CaTa6C3S6 in C2/m / r²SCAN / reflectance at 450 nm 36 % / reflectance at 550 nm 28 % / reflectance at 633 nm 25 % / reflectance at 650 nm 24 %
CsSrNbSe4 in P2_1/m / r2SCAN+rVV10 / size of the Sr NMR quadrupolar coupling CQ 28.1 MHz / position of the highest-frequency peak in the strontium NQR spectrum 4.59 MHz / EFG tensor eigenvalue Vzz for Nb -3.10 ×10²¹ V/m² / ηQ(Nb) 0.65 / size of the Nb NMR quadrupolar coupling CQ 24.0 MHz / position of the highest-frequency peak in the niobium NQR spectrum 3.86 MHz
Ba2AlTiTe5 in Cmc21 / HSE06 / theoretical minimum direct energy gap 1.70 eV / theoretical Eg^SOC 1.69 eV
GeSi in P-3m1 / r²SCAN / n(Ge 4s) per atom summed over filled states 1.3 / occupied Ge 4s band center relative to the valence band maximum -9.57 eV / n(Ge 4p) per atom summed over filled states 2.7 / occupied Ge 4p band center relative to the valence band maximum -3.97 eV / n(Si 3p) per atom summed over filled states 2.8 / occupied Si 3p band center relative to the valence band maximum -4.19 eV
Ho3Co4Ge13 in Pm-3n / r²SCAN / avg. Bader charge (Ho) 1.59 e / avg. Bader charge (Co) -0.43 e / avg. Bader charge (Ge) -0.24 e
CeBr3 (cerium tribromide) in Cmcm / r2SCAN+rVV10 / energy above the hull (EAH) 8 meV per atom / crystal binding energy relative to isolated atoms 4.37 eV/atom / theoretical density 5.24 g/cm³ [measured: CeBr3 (P63/m): density 5.2 g/cm³ (single crystal)]
CaCoSnO4 in Imma / r2SCAN+U / electron m* (∥ b) 0.33 m₀ / electron effective mass along [001] 0.41 m₀ / me* along a 0.48 m₀
Ba2AmSnO6 in Fm-3m / r²SCAN / magnetic moment at the Am site 4.54 Bohr magnetons / magnetic moment at the O site -0.03 Bohr magnetons